With PET-OMAD-S (machine-learned potential), we obtain for WSO$_{2}$ in P4/mmm (remark: doubtful: the cell and its end members may not have kept one structure) an energy of mixing from WO3 and WS3 in the Pm-3m structure of 4.503 meV/atom.